Simulation summary

formula & space group & case & theory & remark & result \\
\hline
triclinic Ga$_2$BaSiSe$_6$ & P1, #1 & - & r²SCAN and r²SCAN+rVV10 & signs depend on the cell's orientation & r$_{31}$ 0.50 pm/V; r$_{41}$ 0.47 pm/V; r$_{52}$ 0.37 pm/V; r$_{63}$ 0.35 pm/V; r$_{53}$ 0.32 pm/V; r$_{13}$ 0.21 pm/V \\
CaY2O4 & Fd-3m & - & r2SCAN & - & max. polar LO freq. 588 cm^-1 \\
orthorhombic Pt$_2$ScSi & Cmcm, #63 & - & r2SCAN & - & average on-site IFC (Sc) 119 N/m; average on-site IFC (Pt) 155 N/m; average on-site IFC (Si) 189 N/m \\
rhombohedral TiAl$_3$Mg$_2$S$_8$ & R$\bar{3}$m, #166 & at a temperature of 600 K & r2SCAN & - & third- to second-order force ratio F$_3$/F$_2$ in percent at classical thermal displacements 25; percentage contribution of four-phonon processes to the scattering of heat-carrying phonons 8; percentage contribution of tunneling to thermal conductivity 16 \\